Q: What does HSE06 give for a random solid solution of Sn0.733La0.267Te (Fm-3m, cubic) (remark: The cell didn't keep the structure that is given, since its atoms moved up to 1.9 Å from their sites, so its values are those of a distorted form)?
A: The calculated energy gap is 0.65 eV.

Q: What does r²SCAN give for the (110) surface of Ba8ZrTi7O24 (I4mm) (ending in half a plane of O over Ba4Ti4O4 and, on the other side, ending in half a plane of O over Ba4ZrTi3O4)?
A: The averaged surface energy E_surf is 1.28 J m⁻², the E_SS − E_V (filled surface states) is 0.21 eV and the average tensile surface stress (τ_11 + τ_22)/2 is -0.2 N/m.

Task: estimate the r²SCAN result for the (001) surface plane of ZnTi4N2 (Cmcm, orthorhombic) (top layer TiZn, then Ti).
Answer: E_vac − E_F 4.16 eV

Task: estimate the r²SCAN result for the (10-1) surface plane of CuMnP2O8 (P2_1/m, monoclinic) (top layer 2 O, then O, from the bulk band edges).
Answer: VBM depth below vacuum 7.47 eV

Task: estimate the r²SCAN with HSE06 band edges result for the point defect S_F in ordered Ga0.5Al0.5F3 (R-3, rhombohedral) (at the defect's most favorable μ limit) (remark: further charges may be stable).
Answer: formation energy for E_F in the middle of the band gap 3.08 eV

Task: estimate the r²SCAN result for the (10-1) surface plane of CuGeF6 (P-1, triclinic) (top layer F, then 2 F).
Answer: surface relaxation Δz of the outer F atoms (relative to the slab center, outward positive) 0.08 Å

Q: What does r²SCAN+rVV10 give for the (31-2) surface plane of SbS2 (C2/m, monoclinic) (top layer S, then S, S and SbS, from the bulk band edges)?
A: The CBM depth below vacuum is 3.93 eV.

Q: What does r²SCAN+U give for the (010) surface plane of V3Sc2O8 (P-1, triclinic) (top layer O, then O and ScV)?
A: The surface formation energy is 1.25 J m⁻².

Q: What does r²SCAN give for the F_i–Al_Hf center in monoclinic HfO2 (P2_1/c, monoclinic) (remark: Al_Hf–F_i(0) can rearrange into a lower defect; Al_Hf–F_i can rearrange into a lower defect)?
A: The metastable trap level E_t − E_v (0/-) is 1.31 eV.

Task: estimate the HSE06 result for the V_Ga–Be_Ga center in GaSb.
Answer: E_b for Fermi level in the middle of the gap (positive if bound) -0.37 eV and E_b for Fermi level at the conduction band minimum (positive if bound) -0.73 eV

Q: What does HSE06 give for the (01-12) surface plane of NaMnC3N3 (R-3, rhombohedral) (top layer Na (out of NaC), then N, C (out of NaC) and N, from the bulk band edges)?
A: The VBM depth below vacuum is 6.53 eV.

Task: estimate the DD-RSH-CAM result for Nd vacancy in NdBi2O4I (P4/mmm) (remark: further charges may be stable; 4f levels left out).
Answer: trap level E_t − E_v (3+/2+) 0.07 eV, trap depth E_c − E_t (3+/2+) 2.38 eV, trap level E_t − E_v (2+/+) 0.11 eV, trap depth E_c − E_t (2+/+) 2.34 eV, trap level E_t − E_v (+/3-) 0.81 eV and trap depth E_c − E_t (+/3-) 1.64 eV

Q: What does r²SCAN give for the (01-1) surface plane of triclinic Mo2GdKO8 (top layer O, then 2 O, from the bulk band edges)?
A: The VBM depth below vacuum is 7.77 eV.

Q: What does HSE06 give for the N_C–Mg_C center in diamond (C) (remark: shallow levels aren't counted)?
A: The q_max (most positive stable charge) is 1 e and the most negative stable charge state is -1 e.

Q: What does r²SCAN give for the (10-12) surface plane of AlLaSi2 (P-3m1, trigonal) (top layer Al, then LaSi2)?
A: The surface relaxation Δz of the outer Al atoms (relative to the slab center, outward positive) is -0.38 Å.

Q: What does PBE0 give for Ti on Ga's site next to interstitial H in β-Ga2O3 (C2/m)?
A: The trap level E_t − E_v (2+/+) is 3.51 eV.

Task: estimate the r²SCAN+U result for the (001) surface plane of β-CoB4O7 (top layer half a plane of O, then half a plane of B, half a plane of O and CoB2O3).
Answer: surface formation energy 1.01 J m⁻²

Q: What does r²SCAN with HSE06 band edges give for the point defect H_i in ordered Mg0.2Zn0.8S (P3m1, trigonal) (at the defect's most favorable μ limit)?
A: The formation energy (charge +1, Fermi level at VBM) is 0.33 eV, the formation energy (charge 0, Fermi level at VBM) is 2.82 eV and the formation energy (charge -1, Fermi level at VBM) is 3.94 eV.

Task: estimate the r²SCAN+rVV10 result for CaPS4 (P-1, triclinic).
Answer: E_exfol 13.6 meV/Å², E_exfol/atom 57 meV atom⁻¹, monolayer ionization energy 6.69 eV and monolayer electron affinity 3.96 eV

Task: estimate the HSE06 result for Ti on Ta's site in Bi3TaO7 (P-1) (site 1a at 0 0 0).
Answer: trap level E_t − E_v (-/2-) 2.94 eV and trap depth E_c − E_t (-/2-) 0.78 eV

Q: What does r²SCAN+rVV10 give for Ba4IrPd (C2/c)?
A: The calculated 1L band gap is 0.00 eV.

Task: estimate the r²SCAN with HSE06 band edges result for the point defect Cl_O in Ta3Bi7O18 (P1, triclinic) (under growth conditions most conducive to the defect, on the 1a site at (0.12, 0.51, 0.43)).
Answer: formation energy (charge +1, Fermi level at VBM) -0.01 eV, formation energy (charge 0, Fermi level at VBM) 3.01 eV and formation energy (charge -1, Fermi level at VBM) 6.15 eV

Task: estimate the r²SCAN with HSE06 band edges result for the point defect V_Ge in Sr7GeN6 (Pbcn, orthorhombic) (reservoirs: phases into which the host would decompose).
Answer: formation energy (charge -3, Fermi level at VBM) 9.55 eV and formation energy (charge -4, Fermi level at VBM) 11.18 eV

Task: estimate the CCSD(T) embedded in RPA+ result for Ga migration by the interstitial mechanism in SiGe (ordered zinc-blende, charge +1) (remark: The region's orbitals weren't clearly set apart from the rest in both structures, so the two regions may not be alike; The program warned of embedding_orbital_count_uncertain).
Answer: migration energy for three-dimensional diffusion 1.36 eV

Q: What does r²SCAN give for the (201) surface plane of AlYGeO5 (Pbam, orthorhombic) (top layer O, then O)?
A: The offset of the empty surface band minimum below the bulk CBM is 0.19 eV and the average surface stress (f_xx + f_yy)/2 (positive in tension) is 1.4 N/m.

Q: What does r²SCAN give for the (100) surface of CaLaRh2N2 (P-4m2) (ending in half a plane of CaLaN over Rh2N)?
A: The E_vac − E_F is 2.16 eV.

Task: estimate the r²SCAN+rVV10 with HSE06 band edges result for the point defect V_Zn in ordered Hg0.25Zn0.75Se (Pmn2_1, orthorhombic) (under growth conditions most conducive to the defect, on the 2a site at (0, 0.83, 0.49)).
Answer: formation energy (charge +4, Fermi level at VBM) 2.37 eV, formation energy (charge +3, Fermi level at VBM) 1.87 eV, formation energy (charge +2, Fermi level at VBM) 1.49 eV, formation energy (charge +1, Fermi level at VBM) 2.18 eV, formation energy (charge 0, Fermi level at VBM) 1.57 eV and formation energy (charge -1, Fermi level at VBM) 2.38 eV

Q: What does HSE06 give for the point defect Ni_Sn in SnSrO3 (Cmcm, orthorhombic)?
A: The trap level E_t − E_v (0/-) is 1.58 eV, the trap depth E_c − E_t (0/-) is 2.54 eV, the trap level E_t − E_v (-/2-) is 2.08 eV and the trap depth E_c − E_t (-/2-) is 2.05 eV.

Q: What does r²SCAN with HSE06 band edges give for the point defect V_Fe in FeSi4P4 (P1, triclinic)?
A: The unpaired-spin count for q = 0 is 0.00, the unpaired-spin count for q = -1 is 1 and the unpaired-spin count for q = -2 is 0.00.

Q: What does r²SCAN give for the (0001) surface plane of GaSrGe (P6_3/mmc, hexagonal) (top layer Sr, then Ga)?
A: The E_vac − E_F is 2.78 eV.

Q: What does r²SCAN give for the (110) surface plane of PbBa (Cmcm, orthorhombic) (top layer Ba, then Pb)?
A: The average surface stress (f_xx + f_yy)/2 (positive in tension) is 0.4 N/m.

Task: estimate the r²SCAN with HSE06 band edges result for Al on Si's site in CeSiO4 (I41/amd) (in the growth that favours it most).
Answer: formation energy (charge +1, Fermi level at VBM) 2.70 eV, formation energy (charge 0, Fermi level at VBM) 2.70 eV and formation energy (charge -1, Fermi level at VBM) 3.14 eV